Simulation summary

When BaIr2As2 (I4/mmm) is calculated with DFT-HSE06, the electronic DOS in a window of about ±0.4 eV centered on the Fermi energy is 0.384 states/eV per atom.

When Ca2Ti2SnSiO10 (C2) (+2.25% biaxial strain in the (010) plane) is calculated with DFT-HSE06 (remark: without LO-TO splitting), the maximum zone-center phonon frequency (no LO-TO splitting) is 929 cm^-1.

When SrLa2AlO (P4/mmm) is calculated with DFT-PBEsol, the electronic DOS in a window of about ±0.2 eV centered on the Fermi energy is 0.499 states/eV per atom, the Voigt–Reuss–Hill shear modulus is 39.49 GPa, the Young's modulus (Voigt–Reuss–Hill average) is 97.85 GPa, the single-crystal elastic constant C11 is 128.0 GPa, the single-crystal elastic constant C12 is 40.39 GPa and the single-crystal elastic constant C13 is 30.79 GPa.

When BaMgSb (I4/mmm) is calculated with TM, the computed energy band gap is 0.00 eV.

We ran DFT-HSE06 on TiNi4Ga (F-43m) and found that its electronic DOS in a window of about ±0.2 eV centered on the Fermi energy is 0.460 states/eV per atom.

When rock-salt titanium carbide (uniaxial [001] strain of +1.5%, laterally clamped) is calculated with DFT-PBEsol, the room-temperature resistivity is 13.3 μΩ-cm. Experimentally, unstrained TiC (cubic, Fm-3m) has a resistivity of 52.5 μΩ cm.

We ran SevenNet-l3i5+D3(BJ) (machine-learned potential) on Ba2PbF6 (Immm) ((010) in-plane biaxial strain of +0.8%) and found that its energy relative to the unstrained structure is 0.751 meV per atom and its average in-plane stress (tensile positive) is 0.771 GPa.

When GaAl4Sb5 (I-4m2) is calculated with TASK, the electron effective mass is 0.21 m0.